DFT results

Crystal	Space group	Functional	Result
L12 Ag3Au	-	BLYP	V/N 19.1 Å^3/atom
monoclinic Ti2GeSiO8	C2/m	r2SCAN meta-GGA	calculated VBM–CBM gap 1.59 eV